- Ru(0001), with a full layer of H in fcc hollows, surface Ru atom (bonded to 2 H and 9 Ru; level with the adsorbate-free surface's top heavy atom; one of 3 alike) beside reacted Ta(NtBu)(NEt2)3 (turned into C16H40N4Ta (with H from the slab, with no bond to the surface)), coverage 0.63 per nm²: r²SCAN on r²SCAN+rVV10 geometries (remark: other products may be lower) Bader charge of Ru (ground state) 0.10 e, Bader charge of Ru (with the core hole, counting its charge) -0.20 e
- Ru(0001)/amorphous Al2O3/Ru(0001) stack, Ru atom (bonded to 12 Ru at 2.61 to 2.73 Å; 4.2 Å into the electrode from the electrode's outer plane) in a stack: r2SCAN (remark: one small model of the interface; the stack has a lower, rebuilt form) Bader charge of Ru (ground state) -0.01 e
- Ta(110) (clean surface), Ru atom (in C14H17Ru; bonded to 7 C, and to 3 Ta of the surface) of reacted Ru(EtCp)2 (split into C14H17Ru (on Ta) and H (on Ta)), coverage 0.81 per nm²: r²SCAN on r²SCAN+rVV10 geometries (remark: other products may be lower) Bader charge of Ru (ground state) -0.20 e, Bader charge of Ru (with the core hole, counting its charge) -0.38 e, adsorbate's gain of Bader electrons with the core hole (which overstates the charge transfer) 0.95
- ZrSi2 (Cmcm), Ru migration by the vacancy mechanism, on Zr's site, paired with a vacancy of Zr, axes c < a < b: r2SCAN Bader charge of Ru (in the lowest state) -1.92 e, magnetic moment of Ru (in the lowest state) 0 μB, relaxation volume (in the lowest state) -2.7 Å³, shortest Ru-Si distance (in the lowest state) 2.27 Å